Calculated properties

crystal; space group; method; result
Sc4SnBiN; Cmcm; r²SCAN; "number of 6s electrons per bismuth atom in filled states 1.6; centroid of the occupied Bi 6s PDOS (EF = 0) -11.86 eV; number of 6p electrons per bismuth atom in filled states 3.9; centroid of the occupied Bi 6p PDOS (EF = 0) -3.36 eV; number of 2p electrons per nitrogen atom in filled states 4.2; centroid of the occupied N 2p PDOS (EF = 0) -4.62 eV"
K8SrTe6; I-42m; r²SCAN+rVV10; "number of 3p electrons per potassium atom in filled states 6.0; centroid of the occupied K 3p PDOS (EF = 0) -13.68 eV; number of 5s electrons per tellurium atom in filled states 1.8; centroid of the occupied Te 5s PDOS (EF = 0) -9.22 eV; number of 5p electrons per tellurium atom in filled states 5.1; centroid of the occupied Te 5p PDOS (EF = 0) -0.76 eV"
BaCa4Ag5; P4/mmm; r²SCAN; "number of 5p electrons per barium atom in filled states 6.0; centroid of the occupied Ba 5p PDOS (EF = 0) -14.30 eV; number of 4d electrons per silver atom in filled states 9.9; centroid of the occupied Ag 4d PDOS (EF = 0) -5.01 eV"
Zr2PdZn; I4/mmm; r²SCAN; "number of 4d electrons per zirconium atom in filled states 3.2; centroid of the occupied Zr 4d PDOS (EF = 0) -1.81 eV; number of 4d electrons per palladium atom in filled states 9.2; centroid of the occupied Pd 4d PDOS (EF = 0) -3.58 eV; number of 3d electrons per zinc atom in filled states 9.9; centroid of the occupied Zn 3d PDOS (EF = 0) -7.22 eV"
K2Co(NO2)2Cl2; P-1; r²SCAN+U; "number of 3p electrons per potassium atom in filled states 6.0; mean energy of the filled potassium 3p states measured from the valence band edge -12.36 eV; number of 3d electrons per cobalt atom in filled states 7.2; mean energy of the filled cobalt 3d states measured from the valence band edge -3.14 eV; number of 2p electrons per nitrogen atom in filled states 2.5; mean energy of the filled nitrogen 2p states measured from the valence band edge -7.17 eV"
ZrNbCu2Sn4; P4mm; r²SCAN; "number of 5s electrons per tin atom in filled states 1.3; centroid of the occupied Sn 5s PDOS (EF = 0) -7.95 eV; number of 5p electrons per tin atom in filled states 2.8; centroid of the occupied Sn 5p PDOS (EF = 0) -3.44 eV"
CeRu2Ge2; I4/mmm; r²SCAN; "number of 5d electrons per cerium atom in filled states 2.1; centroid of the occupied Ce 5d PDOS (EF = 0) -2.60 eV; number of 4f electrons per cerium atom in filled states 1.1; centroid of the occupied Ce 4f PDOS (EF = 0) -0.51 eV; number of 4d electrons per ruthenium atom in filled states 7.4; centroid of the occupied Ru 4d PDOS (EF = 0) -2.26 eV"
YGeBi; Cmcm; r²SCAN+rVV10; "number of 4d electrons per yttrium atom in filled states 2.1; centroid of the occupied Y 4d PDOS (EF = 0) -2.50 eV; number of 4s electrons per germanium atom in filled states 1.4; centroid of the occupied Ge 4s PDOS (EF = 0) -8.47 eV; number of 4p electrons per germanium atom in filled states 2.9; centroid of the occupied Ge 4p PDOS (EF = 0) -2.79 eV"